First-principles data

Q: What does r2SCAN give for an O atom (bonded to 3 In and 1 Zn; 3.72 Å from the defect) at interstitial H (charge -1; as a hydroxyl; nearest metals In at 2.5 Å, In at 2.8 Å, In at 2.8 Å, In at 3.1 Å and In at 3.4 Å) in amorphous In-Zn oxide (In:Zn = 2:1) (remark: such values missed their lab check; a learned potential made the glass; metals trap two of the electrons, and in HSE06 such forms are almost never as stable as charge +1; includes a lasting rearrangement of the glass; the sign means little, as η is near 1)?
A: The C_Q (e²qQ/h) of ¹⁷O is -2.44 MHz and the EFG asymmetry parameter η is 0.96.

Q: What does HSE06 on r2SCAN geometries give for an O atom (bonded to 2 In and 1 Zn; 3.12 Å from the defect) at interstitial H (charge +1; as a hydroxyl; nearest metals Zn at 2.4 Å, In at 2.7 Å, In at 2.9 Å, In at 2.9 Å and In at 2.9 Å) in a-InGaZnO (In:Ga:Zn = 5:1:3) (remark: such values missed their lab check; a learned potential made the glass; includes a lasting rearrangement of the glass)?
A: The C_Q (e²qQ/h) of ¹⁷O is 5.61 MHz.

Task: estimate the HSE06 on r2SCAN geometries result for an O atom (bonded to 2 In and 1 Ga at 1.83 to 2.12 Å) in amorphous InGaZnO4 quenched at 3 K/ps (sample 5, generated by quenching, no defect introduced) (remark: such values missed their lab check; a learned potential made the glass).
Answer: C_Q (e²qQ/h) of ¹⁷O 4.16 MHz

Q: What does r2SCAN give for an O atom (bonded to 2 In and 2 Ga; 3.84 Å from the defect) at interstitial H (charge -1; as a hydroxyl; nearest metals Ga at 2.4 Å, Ga at 2.7 Å, In at 2.7 Å, Ga at 2.9 Å and Ga at 3.6 Å) in amorphous In-Ga oxide (In:Ga = 1:5) (remark: such values missed their lab check; a learned potential made the glass; metals trap two of the electrons, and in HSE06 such forms are almost never as stable as charge +1; includes a lasting rearrangement of the glass)?
A: The C_Q (e²qQ/h) of ¹⁷O is -3.23 MHz and the EFG asymmetry parameter η is 0.63.